{"compound": "CsCl-type TiRu", "system": "Ag at the Ti position (Ag_Ti), 1/16 substitution", "method": "r2SCAN meta-GGA", "substitution energy E_sub [eV]": 3.04}
{"compound": "MgHg3SeTe3", "space_group": "R3m, rhombohedral", "system": "S at the Te position (S_Te) (next to 1 Hg and 3 Mg), 1/12 substitution", "method": "r2SCAN meta-GGA", "substitution energy E_sub [eV]": -0.68}
{"compound": "In2Ga2BAs5", "space_group": "I-4m2, tetragonal", "system": "Bi at the As position (Bi_As) (next to 4 Ga), 1/25 substitution", "method": "DFT (PBEsol)", "substitution energy E_sub [eV]": 1.16}
{"compound": "Fr2NaAsBr6", "space_group": "Fm-3m, cubic", "system": "P at the As position (P_As), 1/4 substitution", "method": "r2SCAN+rVV10", "substitution energy E_sub [eV]": 0.86}